formula, symmetry, theory, unscreened plasma energy of free electrons [eV], least unscreened plasma energy over polarisations [eV], lowest plasmon [eV], sunlight absorbed by an opaque piece [%], daylight through a 10 nm film [%], width of hyperbolic range [eV]
ordered LaZr0.5Ti0.5Ir, Ibam, DFT (r2SCAN), 3.32, 3.00, 12.44, 46, 30, 0.00